Calculated properties

At the DFT (PBEsol) level, Pt4Co3Fe8Mn (space group No. 99) shows a volume of 12.1 Å^3/atom. According to HSE06 hybrid DFT, Mg5PdIn2 (space group I4/mmm) has a theoretical E_gap of 0.00 eV. At the optB88-vdW level, AlFeLa2O6 (space group No. 12) (+3% (001) biaxial strain, out-of-plane dimension fixed) shows a magnetic moment per atom of 0.50 μ_B/atom. At the HSE06+D3 level, MoS2 (space group P-6m2) (+3% biaxial strain in the (0001) plane, other dimensions held) shows a theoretical direct band gap of 1.855 eV, an E_strain of 27.77 meV/atom and a ⟨σ_∥⟩ (tension positive) of 7.950 GPa. At the rVV10 level, Sn6H16O4P2 (space group No. 2) ((100) biaxial strain, ε = +0.75%) (remark: doubtful: it relaxed to a cell whose proportions differ from the given one's by over 8%) shows a volume of 15.2 Å^3/atom. At the HSEsol level, NiErAs (space group No. 216) shows a volume of 17.6 Å^3/atom. According to HSE06 hybrid DFT, HfTiRh6 (space group P4/mmm) (+2.4% biaxial strain in the (001) plane) has a theoretical E_gap of 0.00 eV. At the SevenNet-0 (machine-learned potential) level, CoIr2Ta (space group No. 40) shows a ΔH_f of -0.51 eV atom⁻¹. According to HSE06 hybrid DFT, Yb2O2Se (space group P-3m1) (at 3 GPa) (remark: doubtful: two programs disagree under PBEsol; 4f levels left out) has a theoretical E_gap of 3.09 eV. At the DFT (PBEsol) level, PbGe3O8 (space group No. 12) shows a lowest Γ-point phonon frequency excluding acoustic modes (imaginary reported as negative) of 93.04 cm⁻¹. At the DFT (PBEsol) level, PdNi11V2Ca2 (space group No. 139) shows a ΔH_f of -0.06 eV atom⁻¹. According to DFT (PBEsol), FeLaSi (space group No. 129) has a ΔH_f of -0.64 eV atom⁻¹. According to rSCAN, ordered Ge0.5Sn0.5S0.25Te0.75 (space group No. 47) (remark: doubtful: it includes the strain energy of another functional's geometry) has a ΔH_f of -0.12 eV atom⁻¹. According to HSE06 hybrid DFT, SnAg2BeSe4 (space group No. 82) (remark: doubtful: it includes the strain energy of another functional's geometry) has a ΔH_f of -0.48 eV atom⁻¹. According to DFT (PBEsol), Pd2Ta (space group No. 71) has a DOS within ~0.2 eV of E_F of 0.584 states/eV per atom, a mean magnitude of the group velocity on the Fermi surface of 5.297 10⁵ m/s, a VRH shear modulus G of 86.80 GPa, a Young's modulus E in the Hill approximation of 231.6 GPa, a ν (Hill average) of 0.334 and a longitudinal sound velocity v_l (polycrystalline) of 4.942 km/s. At the PET-OMAD-S (machine-learned potential) level, CuFe2ScZr2 (space group No. 107) ((110) biaxial strain, ε = +2.4%) shows an E_strain of 12.35 meV/atom and a ⟨σ_∥⟩ (tension positive) of 5.204 GPa.